formula & symmetry & system & functional & remark & result \\
\hline
rock-salt TaC Σ17 (410)[001] symmetric tilt grain boundary & - & - & DFT (r2SCAN) & - & distance from the center of the largest interstitial hole to the nearest nucleus 2.94 Å \\
amorphous Al₂O₃ with 7.2 OH/nm² & - & inhibitor layer of bis(dimethylamino)dimethylsilane (bound by SiMe2(NMe2)2 + H* → SiC4H12N* + C2H7N), 1.11 nm² of surface per supercell & optB88-vdW//r2SCAN+rVV10 & r2SCAN+rVV10 missed its lab check on layers' densities and losses; one patch of a glass that a learned potential made; the slab has a lower form & stepwise reaction energy per added molecule for a coverage increase from 0 to 0.9 molecules/nm² -1.39 eV \\
amorphous In-Ga-Zn oxide (In:Ga:Zn = 2:1:1) & - & O atom (bonded to 4 In at 2.13 to 2.22 Å), defect-free, quenched sample 4 & HSE06 on r2SCAN geometries & such values missed their lab check; a learned potential made the glass & ¹⁷O quadrupolar coupling constant C_Q 1.47 MHz \\
gas-phase dissociative electron attachment e⁻ + YMe3 → YMe2 + CH3⁻ & - & - & r2SCAN-D4//ωB97X-D3(BJ) & not checked against measurements & thermochemical reaction threshold ΔE(0 K) 2.70 eV \\
additional Ru atom in F-doped silica glass (SiOF) with 7% F & - & -1 charge state, Fermi level at the middle of the gap, averaged over supercells using the most stable site in each & r2SCAN+rVV10 on r2SCAN geometries & not checked against measurements; the glass is a bond-switching model & E_sol vs. bulk Ru 6.63 eV; dissolution energy with respect to a free Ru atom -0.04 eV \\
Co_6 on clean distorted-cubic TaN(100) & - & most favorable adsorption geometry found, cluster unreacted with the surface & DFT (PBEsol) & the same calculation in r2SCAN+rVV10 missed its lab check; a soft, vacancy-free slab, unlike the real crystal; the flat form isn't level & energy gain per atom on clustering of isolated adatoms (positive if clustering is favorable) 0.75 eV; formation energy per atom relative to the bulk metal 1.17 eV; average energy per atom needed to remove all atoms of the cluster from the surface to vacuum as free atoms 4.65 eV; fragmentation energy into adsorbed clusters of 4 and 2 atoms 1.21 eV; fragmentation energy into adsorbed clusters of 3 and 3 atoms 1.43 eV \\
the gas-phase dissociative ionization e⁻ + As(vinyl)3 → As(vinyl)2 + C2H3⁺ + 2 e⁻ & - & - & B2GP-PLYP-D3(BJ)//ωB97X-D3(BJ) & not checked against measurements & thermochemical reaction threshold ΔE(0 K) 11.48 eV \\
*CH₃C(O)₂N → *CH₃C(O)N + *O over Cu(111) & - & - & r2SCAN+rVV10//rev-vdW-DF2 & the same calculation in rev-vdW-DF2 missed its lab check & barrier height from the adsorbed reactant to the transition state 0.08 eV \\
amorphous InGaZnO_x (In/Ga/Zn molar ratio 4/2/3) & - & O atom (neighbours Ga at 1.92 Å (which has 3 O), Ga at 1.92 Å (4 O), Zn at 1.99 Å (4 O), In at 2.36 Å (6 O); 2.85 Å from the defect) at an O vacancy holding one H (charge -1; as H on metal; the missing O was bonded to 1 In, 1 Ga and 2 Zn; nearest metals Ga at 1.7 Å, Zn at 2.1 Å, In at 2.5 Å, Zn at 2.9 Å and Zn at 3.5 Å) & LAK on r2SCAN geometries & such values missed their lab check; a learned potential made the glass; it may ionize in a larger cell; metals trap two of the electrons, and in HSE06 such forms are almost never as stable as charge +1 & ¹⁷O quadrupolar coupling constant C_Q 4.03 MHz; EFG asymmetry parameter η 0.79 \\
a free-standing (110) film of 8 cation layers cut from polar orthorhombic (Pca21) Hf0.5Zr0.5O2 & - & polar axis c, Hf and Zr in alternate planes, with 3 HF taken up on each face per 37 Å² cell & LDA on r2SCAN+rVV10 geometries & not checked against measurements & surface energy per unit area (mean of both faces, relative to the crystal and free HF at 0 K) -1.20 J/m2; energy above the monoclinic bulk (space group P21/c), with HF referenced to the free molecule at 0 K -300.7 meV per cation; E(parent bulk) − E(monoclinic P21/c bulk) 43.9 meV per cation; [E(slab + n HF) − E(bare slab) − n E(HF)]/n -2.285 eV \\
glassy SiO₂ & - & one H2O molecule, closest guest–host pair H···O at 1.86 Å, in one cell's bottleneck centred 2.48 Å from the nearest atom of the glass without the guest & r2SCAN+rVV10 & a learned potential made the glass; the gas only turns or shifts at the saddle; the barrier is only a lower bound for its path; one of the path's saddles is unconfirmed, so the barrier may be too low; the top is approximate, as no saddle converged & jump distance 0.4 Å; maximum host-atom displacement between the endpoints of the migration step 0.1 Å \\
Si(100)-(2×1), with one NH2 and one H on each dimer, and every NH2 on the same side of the row & - & loss peak (mostly the symmetric N-H stretch of NH2 bonded to Si) in the infrared difference spectrum (after less before, reacting groups only, field normal to the surface, 20 cm-1 line width) of the step N-H* + HfCl4 → N-HfCl3* + HCl, 1.2 nm² cell & r2SCAN+rVV10 & the product may have lower forms & harmonic vibrational frequency 3477 cm-1 \\
Si–Ge bond cleavage in SiH(GeH₃)₂-GeH₃ (a cluster model of SiGe) by OH⁻ in aqueous solution & - & 3 additional explicit H₂O, etchant at 1 mol L⁻¹, associative reaction path & ωB97M-V/C-PCM//B3LYP-D4 & this method missed its lab check; ωB97M-V's barriers for Ge and SiGe are far above those from measured etch rates & maximum Gibbs energy rise from the reactants or any minimum to a later transition state at 25 °C 43.5 kJ/mol; log10(k_Eyring/s⁻¹) per bond at 25 °C with 1 mol/L etchant 5.2 \\
a-Al₂O₃-coated a-InGaZn₄O₇ & - & O vacancy with added 2 H (charge +4; 0.1 Å into the amorphous InGaZn4O7 from the interface; nearest its centre are O at 1.6 Å, Zn at 1.8 Å and O at 2.0 Å) in a stack & PBEsol on HSE06 geometries & atoms' shifts narrowly missed their lab check; one small model of the interface; includes a wider rearrangement of the stack; the passivant doesn't stay bonded at the defect & initial-state O 1s binding energy shift due to the defect, for a single atom 5.0 Å from the defect centre 0.65 eV \\
adsorbed SiCl₂OCH(CH₂N(CH₃)₂)(CH₃) on the Si-terminated NiSi₂(111) surface & - & - & rev-vdW-DF2 & - & Bader net charge Q_ads -0.24 e; adsorption-induced work function change at a coverage of one adsorbate per 1.54 nm² -0.58 eV; ω_max of the adsorbate (harmonic) 3095 cm-1 \\
Mo(110) (clean surface) & - & Mo(C6H6)2 adsorbed on a full inhibitor layer of butanethiol (bound by BuSH → C4H9S* + ½ H2; 5.9 per nm²), 1.54 nm² of surface per supercell & rev-vdW-DF2//r2SCAN+rVV10 & not checked against measurements; a structure isn't fully relaxed & molecular adsorption energy, E(surface + molecule) − E(surface) − E(molecule) -0.25 eV \\
Si₀.₅Ge₀.₅(100)-(2×1) with one H per dimer atom, after taking up 2.4 HF per nm² & - & removal of one surface atom as GeH2(g), periodic surface cell, 1.23 nm² in area & rev-vdW-DF2//r2SCAN+rVV10 & not checked against measurements; a rebuilt layer, which a real surface needn't reach; an upper bound; one random arrangement of the alloy & E_removal (easiest site found, any ligands from the surface) 2.74 eV \\
hafnon (hafnium silicate) & - & Mn substituting for Hf, ground-state configuration in each charge state & DD-r2SCAN & not checked against measurements & V_rel (q = 0) -6.4 Å^3 \\
F⁻ formation from gas-phase POF₃⁻ by neutral loss of POF₂ & - & - & ωB97M-V//ωB97X-D3(BJ) & not checked against measurements & energy of dissociation at 0 K 2.86 eV \\
[Al(C₆H₄NO₂)(H₂O)₄]²⁺ dissolved in water & - & octahedral, singlet, ligand bound by 1 carboxyl O and 1 ring N; ligand, in any protonation state: picolinate & B3LYP-D4/C-PCM with no outer waters & - & maximum harmonic frequency ω_max 3807 cm-1 \\
surface-bound PH₃ on IrSi (011) in the b < a < c axis setting, Si-terminated & - & - & detailed balance with unit sticking on RPBE//rev-vdW-DF2 & the same calculation in rev-vdW-DF2 missed its lab check on binding energies & log10 of the desorption rate constant in s⁻¹ at 200 °C 10.6; log10 of the desorption rate constant in s⁻¹ at 300 °C 11.5; log10 of the desorption rate constant in s⁻¹ at 400 °C 12.2 \\
gaseous SnMe2(vinyl) & - & name: dimethyl(vinyl)tin & ωB97M-V//ωB97X-D3(BJ) & not checked against measurements & ionization energy without geometry relaxation 7.14 eV; IP_ad 6.26 eV; E(neutral) − E(anion) with both at the neutral equilibrium geometry 1.02 eV; adiabatic electron affinity 1.70 eV; vertical detachment energy of the anion 2.18 eV \\
YAG garnet & - & Ni substituting for Al, 16a site, CN = 6 (O), d_avg = 1.92 Å & DFT (r2SCAN) & - & net atomic charge of Ni from Bader analysis, defect charge state +1 1.63 e; net atomic charge of Ni from Bader analysis, defect charge state 0 1.51 e; net atomic charge of Ni from Bader analysis, defect charge state -1 1.32 e \\
homogeneous gas-phase silylation step NbF₅ + Si₂Cl₆ → Nb(SiCl₃)F₄ + SiCl₃F & - & - & transition-state theory with Eckart tunneling on r2SCAN-D4//ωB97X-D3(BJ) & not checked against measurements & common logarithm of the high-pressure limiting rate coefficient in cm³ molecule⁻¹ s⁻¹ at 100 °C -32.7; common logarithm of the high-pressure limiting rate coefficient in cm³ molecule⁻¹ s⁻¹ at 200 °C -29.0; common logarithm of the high-pressure limiting rate coefficient in cm³ molecule⁻¹ s⁻¹ at 300 °C -26.6; common logarithm of the high-pressure limiting rate coefficient in cm³ molecule⁻¹ s⁻¹ at 400 °C -24.8 \\
Ta in place of Hf paired with N in place of O at the 180° domain wall on (010) in polar orthorhombic (Pca21) Hf0.5Zr0.5O2 & - & DW with tetragonal motif retained and polar layers lined up, [001] layered cation order, net defect charge 0 e, frac. coords (0, 0, 0) and (0.25, -0.25, 0.25) in the nonpolar parent, O site (CN 3), 53 Å² of DW per defect & r2SCAN on r2SCAN+rVV10 geometries & not checked against measurements; the wall slides freely from some places & defect binding energy at the domain wall, where positive values favor binding 0.130 eV \\
W(110) (clean surface) & - & reaction HfCp2Cl2 → HfC10H8Cl* + H* + H* + Cl* (in which further bonds part too; HfCp2Cl2 = dichlorobis(cyclopentadienyl)hafnium), 1.13 nm² of surface per supercell & optB88-vdW//r2SCAN+rVV10 & not checked against measurements; other bonds change too & reaction energy before product desorption, relative to the separated reactants, with the surface annealed -4.96 eV \\
gas-phase reaction WFCl5 → WFCl4 + Cl & - & - & a collision-limit estimate on CCSD(T)//PBE0-D3(BJ) & not checked against measurements & upper limit of log10 k∞ (k∞ in s⁻¹) at 200 °C -5.2; upper limit of log10 k∞ (k∞ in s⁻¹) at 300 °C -1.3; upper limit of log10 k∞ (k∞ in s⁻¹) at 400 °C 1.5 \\
titanium monosilicide & Pnma & free-standing 0.54 nm thick (010) film, 3 monolayers & PBEsol on rescaled r2SCAN geometries & this method missed its lab check on elements' work functions & WF 4.14 eV \\
hydroxylated monoclinic ZrO2(-111), with 4.5 bridging OH per nm² & - & N atom (bonded to 2 C and Si, and to Zr of the surface) of intact adsorbed SiMe3(NMe2), coverage 0.75 per nm² & r2SCAN ΔSCF on r2SCAN+rVV10 geometries & not checked against measurements; a bond of the surface opens & shift in nitrogen 1s binding energy from its value for N bonded to 2 C and one Si in N,N-dimethyltrimethylsilylamine vapour -0.18 eV; initial-state contribution to ΔEB(N 1s), referenced to the N site with one Si and 2 C neighbors in (CH3)3SiN(CH3)2(g) 1.21 eV; relaxation contribution to the N 1s XPS chemical shift (referenced to N with 2 C and one Si as bonded neighbors in TMSDMA vapor) -1.39 eV \\
monoclinic hafnia & - & Ni substituting for Hf, N↑ − N↓ equivalent to 2 μB at q = 0 and 1 μB at q = -1 & HSE06 + one-dimensional multiphonon theory & the spin is unsure; the host also self-traps holes; from an extrapolated curve; near or past the s-wave limit, so it only shows fast capture; such values missed their lab check badly, and real capture can be far faster & direct nonradiative multiphonon hole capture cross section at room temperature, initial charge state -1 3.2e-13 cm²; direct nonradiative multiphonon hole capture cross section at T = 150 K, initial charge state -1 7.1e-13 cm²; direct nonradiative multiphonon hole capture cross section at T = 450 K, initial charge state -1 1.9e-13 cm²; direct multiphonon hole capture coefficient at room temperature for the defect in charge state -1 2.1e-06 cm³/s; Ea(σp) near 300 K, q = -1 before capture -0.03 eV \\
4H-silicon carbide & P6₃mc & In substituting for Si, h configuration on the Si sublattice, M(q = 0) = 1 μ_B, M(q = -1) = 0 μ_B & DD-r2SCAN & from an extrapolated curve; such barriers missed their lab check, and real ones can be far lower & hole capture barrier Eb (classical, CCD, initial charge state q = -1) 0.12 eV \\
free pair of neutral titanium and molybdenum atoms & - & lowest potential curve found, separated-atom asymptote set to zero & scalar-relativistic LDA & not checked against measurements & interaction potential at an internuclear distance of 0.6 Å 887.0 eV; interaction potential at an internuclear distance of 0.7 Å 516.7 eV; interaction potential at an internuclear distance of 0.8 Å 293.4 eV; interaction potential at an internuclear distance of 0.9 Å 167.9 eV; interaction potential at an internuclear distance of 1 Å 96.98 eV; interaction potential at an internuclear distance of 1.1 Å 55.46 eV \\